First-principles data

crystal	space group	system	functional	remark	result	lab value
SiN* on Al/Co-terminated CoAl(110)	-	-	rev-vdW-DF2	this method missed its lab check	formation energy relative to NH3(g), SiH4(g) and H2(g) -0.55 eV	-
ScRhGe	P-62m	r2SCAN structure	r2SCAN + spin-orbit coupling	-	ballistic-limit conductance per cross-sectional area, current crossing the (0001) plane 0.759 ×10¹⁵ S/m²; ballistic-limit conductance per cross-sectional area, current crossing the (10-10) plane 0.150 ×10¹⁵ S/m²; ballistic-limit conductance per cross-sectional area, current crossing the (11-20) plane 0.150 ×10¹⁵ S/m²; ballistic-limit conductance per cross-sectional area, current crossing the (10-11) plane 0.640 ×10¹⁵ S/m²	-
am-InGaZnO4	-	O atom (bonded to 2 In, 1 Ga and 1 Zn; 2.47 Å from the defect) at an O vacancy holding one H (charge -1; as H on metal; the missing O was bonded to 2 In and 1 Ga; nearest metals Ga at 2.1 Å, Ga at 2.3 Å, In at 2.6 Å, In at 2.8 Å and In at 3.5 Å)	r2SCAN	not checked against measurements; a learned potential made the glass; it may ionize in a larger cell; metals trap two of the electrons, and in HSE06 such forms are almost never as stable as charge +1; without the cell's charged background, about 0.2 eV higher per unit of positive charge; with the core hole its sign may differ	O 1s binding energy shift in the initial-state approximation, relative to the O mean in the pristine film 0.14 eV; initial-state contribution to the O 1s binding energy shift, referenced to the same atom with no defect present 0.13 eV	-
gas-phase cleavage of the B⁺–F bond in BF⁺ to give B⁺ and F	-	-	ωB97M-V//ωB97X-D3(BJ)	not checked against measurements	ΔE_diss(0 K) 5.05 eV	-
In-Ga-Zn oxide (amorphous, 5:1:6 metal atomic ratio)	-	Zn atom (bonded to 4 O; 3.96 Å from the defect) at interstitial H (charge -1; as H on metal; nearest metals Ga at 1.6 Å, Ga at 2.4 Å, Zn at 2.4 Å, Zn at 2.9 Å and In at 3.2 Å)	HSE06 on r2SCAN geometries	such values missed their lab check; a learned potential made the glass; usually not the lowest form at this charge	⁶⁷Zn NMR quadrupolar coupling parameter C_Q 13.3 MHz	-
the reaction SiH3SiH2SiH2* → SiH3SiH2* + SiH2* on Si-terminated PtSi(011) (axes b < a < c)	-	-	r2SCAN+rVV10//rev-vdW-DF2	not checked against measurements	reaction energy E_rxn, non-interacting separate adsorbates -0.58 eV	-
m-HfO2	-	Ag-for-Hf substitution (Ag_Hf), spin state with total moment 1 μB for defect charge -2 and 0 μB for defect charge -3	HISS	such values missed their lab check	E(q = -2, R_eq of q = -3) − E(q = -2, R_eq of q = -2) 1.23 eV; electron–phonon coupling strength (Huang–Rhys factor) in charge state -2, from the geometry of charge state -3 47; 1D effective phonon energy ħΩ, charge -2, -2/-3 CCD 22 meV; E(q = -3, R_eq of q = -2) − E(q = -3, R_eq of q = -3) 1.39 eV; electron–phonon coupling strength (Huang–Rhys factor) in charge state -3, from the geometry of charge state -2 55; 1D effective phonon energy ħΩ, charge -3, -2/-3 CCD 21 meV	-
OH-terminated α-cristobalite SiO2(101) with 4.9 single Si-OH groups per nm²	-	band of the Hf-O stretch of OH bonded to Hf (mixed with the Zr-O stretch of O bonded to Hf and Zr; one mode per cell) at the reacting site after the step Hf-O-H* + ZrCl4 → Hf-O-ZrCl3* + HCl (earlier: HfCl4 binds at O-H and loses Cl as HCl, then H2O replaces the grafted group's Cl with OH, releasing HCl (three times)), 1.6 nm² supercell	r2SCAN+rVV10	not checked against measurements; the product may have lower forms	infrared band strength per cell for out-of-plane polarisation 12 km/mol	-
diamond cubic Si	-	interstitial Br (Br_i), lowest-energy state along the hop path	HSE06	a rival form or path lies close; the same calculation in r2SCAN missed its lab check	lowest principal elastic dipole moment at charge +1 and E_F = E_v (positive sign: defect expands the lattice) 5.5 eV; intermediate principal component of the defect elastic dipole in charge state +1, Fermi energy at the valence-band maximum, positive for a defect that expands the host 7.7 eV; P_1 in the +1 charge state for E_F = E_v (elastic dipole principal values ordered P_1 ≥ P_2 ≥ P_3, positive for dilatation of the crystal) 30.3 eV	-
hcp Na	-	-	RPBE	-	lattice parameter along the a axis 3.827 Å; c 6.246 Å	a = 3.767, c = 6.154 Å (α, hP2, below 36 K)
B at the coincidence interface of Ru(0001) with Ti-terminated TiN(111)	-	one solute atom per 1.01 nm², matched at 16:13 surface cells, rotated by 13.9°, TiN strained by 0.3% and 0.3%	r2SCAN	not checked against measurements; an idealized interface, with no sites tried inside the TiN	solute binding energy at the most stable site relative to an interstitial site in bulk Ru, negative if bound -1.11 eV	-
Pt lattice-matched in-plane to an W(110) substrate	-	-	r2SCAN+rVV10	this method missed its lab check on wetting	energy per atom to add ML 1, referenced to strain-free bulk metal (negative if wetting) -1.05 eV; per-atom energy of added monolayer 2 with the unstrained bulk metal as zero 0.02 eV; per-atom energy of added monolayer 3 with the unstrained bulk metal as zero 0.21 eV; change in surface energy on adding the first monolayer, relative to the bulk metal -2.39 J/m^2; cohesive energy per atom of the first monolayer on the substrate, including film–substrate bonding, vs. free atoms (positive = bound) 7.16 eV; energy of the substrate-capped first monolayer relative to the uncapped overlayer, per film atom 1.03 eV	-
the gas-phase reaction SnMe3(OiPr) → SnMe3(OH) + propene	-	-	CCSD(T)//PBE0-D3(BJ)	not checked against measurements	enthalpy of activation, ΔH‡, at T = 298 K for one step 257.4 kJ mol⁻¹	-
V–Ir pair (neutral atoms, isolated)	-	zero of energy at infinitely separated atoms, lowest electronic state obtained	scalar-relativistic PBE0	not checked against measurements; lacks spin-orbit coupling, which matters here	pair potential V(r) at r = 1 Å 132.7 eV; pair potential V(r) at r = 1.1 Å 78.27 eV; pair potential V(r) at r = 1.2 Å 44.95 eV; pair potential V(r) at r = 1.3 Å 24.44 eV; pair potential V(r) at r = 1.4 Å 12.14 eV; pair potential V(r) at r = 1.5 Å 4.889 eV	-
aqueous-phase silicon–nitrogen bond hydrolysis assisted by H3PO4 in silicon nitride modeled as the Si(NH2)3-NHSiH3 cluster	-	microsolvated by 3 extra waters, 1 mol/L etchant, associative route	B3LYP-D4/C-PCM	this method missed its lab check; probably overstates the barrier, as another protonated group would leave first; ωB97M-V's Si-N barriers are far below those from measured etch rates	free energy rise between the two structures that determine the ωB97M-V barrier (25 °C) 69.4 kJ mol⁻¹	-
NH2/NH-terminated amorphous Si3N4 (4.3 NH2/nm², 4.3 NH/nm²)	-	reaction N-H* + MoCl5 → N-MoCl4* + HCl at a full inhibitor layer of acetic acid (bound by AcOH + NH2* → C2H3O2* + NH3; 4.3 per nm²), less one molecule per cell,, cell footprint 1.16 nm², gas pressure set to 10 Pa	transition-state theory on r2SCAN+rVV10	not checked against measurements; a higher saddle may lie on the way; from a constrained structure, not a true saddle; its edge-sharing tetrahedra may be unusually reactive; one patch of a glass that a learned potential made; the by-product is still bonded; the slab has a lower form; with estimated vibrations	log10 of the reverse rate constant in s⁻¹ at 400 °C 9.3	-
C substitution for Si at the (103)[010] symmetric tilt GB in C11b-type WSi2	-	1.00 nm² per solute atom	r2SCAN	not checked against measurements; the solute relaxes over 1 Å off that site	energy change on moving the solute from a substitutional site in bulk WSi2 to the most stable segregation site -1.34 eV	-
In-Ga-Zn oxide (amorphous, 5:1:3 metal atomic ratio)	-	Zn atom (with a share of the trapped electrons; neighbours O at 1.88, 1.92, 1.98 and 2.06 Å; nearest metal In at 2.99 Å; 2.23 Å from the defect) at an O vacancy (charge 0; the missing O was bonded to 3 In and 1 Zn; nearest metals In at 1.7 Å, In at 1.9 Å, Zn at 2.2 Å, In at 2.7 Å and In at 3.5 Å)	HSE06 ΔSCF on r2SCAN geometries	not checked against measurements; a learned potential made the glass	Zn 2p XPS binding energy shift vs. the mean over Zn atoms in the defect-free film 0.09 eV	-
the gas-phase dissociative ionization e⁻ + ZnClBr → ZnBr⁺ + Cl + 2 e⁻	-	-	ωB97M-V//ωB97X-D3(BJ)	not checked against measurements	minimum energy thermochemically required for the reaction at 0 K 13.02 eV	-
Li–Br pair (neutral atoms, isolated)	-	CM-frame energies, classical scattering off the repulsive wall of the lowest electronic state found	scalar-relativistic MP2	not checked against measurements	transport cross-section σ_tr at E = 100 eV 1.87 Å²; transport cross-section σ_tr at E = 300 eV 0.938 Å²; transport cross-section σ_tr at E = 1000 eV 0.376 Å²	-
the aqueous cleavage of the Si-O bond of SiF2-O in the ring SiF2O(SiH2O)2 (a cluster model of strained SiO2) by HF	-	3 further explicit waters, etchant at 1 mol/L, associative path	LC-ωPBE-D3(BJ)/SMD//B3LYP-D4	this method missed its lab check; the change with temperature is unreliable	log₁₀(k_TST/s⁻¹) per bond (80 °C, [etchant] = 1 M) 5.0	-
SiHCH3 adsorbed on the (010) surface of ScSi with mixed Sc/Si termination (lattice parameters c < a < b)	-	-	RPBE//rev-vdW-DF2	the same calculation in rev-vdW-DF2 missed its lab check	formation energy relative to CH4(g), SiH4(g) and H2(g) 0.26 eV	-
HCl adsorbed on fluorinated bixbyite In2O3(111), with 10.1 F per nm²	-	coverage 0.56 per nm², reacted: split into Cl (on In) and H (on F), 1 Cl-H bond opened	HSE06-D3//r2SCAN+rVV10	not checked against measurements; one of several forms of this termination; other products may be lower	reactive adsorption energy relative to the gas-phase molecule (negative = exothermic) -1.15 eV	-
hydroxylated α-Al2O3(0001), with 15.3 bridging OH per nm²	-	band of the bend of OH bonded to two Al (the highest in wavenumber of 3 such; one mode per cell) at the reacting site after the step O-H* + Hf(OMe)4 → O-Hf(OMe)3* + MeOH, 1.4 nm² cell	r2SCAN+rVV10	such values missed their lab check in r2SCAN+rVV10; the product may have lower forms	harmonic frequency ω 1117 cm-1; harmonic frequency with H replaced by D 824 cm-1	-